Crystal; Symmetry; Theory; Result
RbEuPS4; P2_1/m; r2SCAN+rVV10 shifted to the HSE06 gap; "long-wavelength refractive index 2.08; optical permittivity ε_opt 4.34; n at 589 nm 2.21; optical anisotropy Δn in the long-wavelength limit 0.082; birefringence at 589 nm 0.139; E_onset (direct absorption, α = 1/μm) 2.33 eV"
NdAlGe2O7; P2_1/c; r2SCAN shifted to the HSE06 gap; "long-wavelength refractive index 1.80; optical permittivity ε_opt 3.24; n at 589 nm 1.82; optical anisotropy Δn in the long-wavelength limit 0.051; birefringence at 589 nm 0.053; Abbe value 54"
Na2LaPaSe4; P2/m; r2SCAN+rVV10; computed band gap E_g 0.00 eV
Ca3W2Si3O12; Ia-3d; r2SCAN+U; "Bader partial charge averaged over Ca sites 1.63 e; Bader partial charge averaged over W sites 2.07 e; Bader partial charge averaged over Si sites 3.30 e; Bader partial charge averaged over O sites -1.58 e"
Hf2ZrAuN; P4/mmm; r2SCAN; "ε_2^inter(3 eV) 17; ε_2^inter(5 eV) 7.3"
Na3MnRh2S6; C2/m; r2SCAN; "electron effective mass m_n* (density of states) 11 mₑ; conduction band effective density of states N_c at 300 K 9.7e+20 cm^-3; energy of the next same-spin conduction band above the lowest conduction band 0.74 eV; hole effective mass 3.1 mₑ; hole density-of-states effective mass 4.2 mₑ; N_v at 300 K 2.1e+20 cm^-3"
C5H4Cl2N2O; Pna2_1; r2SCAN+rVV10; "n(N 2p) per atom summed over filled states 3.5; occupied N 2p band centre relative to the VBM -3.43 eV; n(Cl 3p) per atom summed over filled states 5.0; occupied Cl 3p band centre relative to the VBM -2.73 eV"
Rb2CeCoO4; I-4; HSE06; computed band gap E_g 2.77 eV
ScCoAs; P-62m; r2SCAN; "d_NN(Co–As) 2.45 Å; d_NN(Sc–As) 2.67 Å"
Ba3Si5; Cmcm; r2SCAN; interband ε_2 averaged over 800–2500 nm 14
TiTaNb2Mo; P2_1/m; r2SCAN; electronic density of states at the Fermi level N(E_F) 1.04 per eV per atom
HfNiAs; Pnma; r2SCAN; "Bader partial charge averaged over Hf sites 1.53 e; Bader partial charge averaged over Ni sites -0.36 e; Bader partial charge averaged over As sites -1.17 e"